Simulation summary

| crystal | space group | system | functional | remark | E_f [eV atom⁻¹] |
|---|---|---|---|---|---|
| Sc2AsS | #166 | - | PBEsol | - | -1.74 |
| In2GaAlTe4 | C2 | - | PET-OMat-S (machine-learned potential) | - | -0.30 |
| GeTe2 | #122 | - | SCAN | doubtful: it includes the strain energy of another functional's geometry | 0.02 |
| TaPd2 | Immm | - | HSE06 | doubtful: it includes the strain energy of another functional's geometry | -0.58 |
| Al2SiS | #122 | - | HSE06 | - | -0.43 |
| Mg2Ti4CN | P-3m1 | - | SOGGA | doubtful: it includes the strain energy of another functional's geometry | -0.77 |
| PbHf2C MAX phase | - | - | rev-vdW-DF2 | doubtful: it includes the strain energy of another functional's geometry | -0.68 |
| Cr2NbSe6 | #12 | - | r²SCAN | doubtful: it includes the strain energy of another functional's geometry | -0.78 |
| SnSi6C | #8 | - | r²SCAN | - | 0.22 |
| BiSb3Te6 | #11 | - | MS0 | doubtful: it includes the strain energy of another functional's geometry | -0.08 |
| Nb3Sc6LiNa2N12 | #42 | - | MACE-MPA-0 (machine-learned potential) | - | -1.37 |
| Rh4VMg3 | #123 | - | r²SCAN | - | -0.50 |
| OsKOCl4 | #12 | 2D form, 1 layer | HSE06+D3(BJ) | doubtful: it includes the strain energy of another functional's geometry | -1.00 |
| MgCd2Zn2S5 | Imm2 | - | PET-OMAD-S (machine-learned potential) | - | -0.86 |
| Cr5Al | Cmmm | - | BLYP | doubtful: it includes the strain energy of another functional's geometry | 0.04 |
| NbTe2 | #194 | - | rVV10 | - | -0.37 |
| Os6TiTa2Mg3 | #65 | - | r2SCAN+SOC | - | -0.20 |
| Sn8Cu2Au3Pd | #6 | - | PBEsol | - | -0.19 |
| ZrSSe | #62 | - | HSE06 | doubtful: it includes the strain energy of another functional's geometry | -1.54 |
| Co4Fe | #87 | - | WC | doubtful: it includes the strain energy of another functional's geometry | 0.05 |
| Al2Ga4N3As3 | #146 | - | HSE06 | doubtful: it includes the strain energy of another functional's geometry | -0.32 |
| Ta2PdTe6 | #12 | 2D form, 1 layer | rVV10 | - | -0.14 |
| Pd3NiBa2P8 | #115 | - | r²SCAN | - | -0.75 |
| stannite CuZn2InS4 | I-42m | - | vdW-DF3-opt1 | - | -0.74 |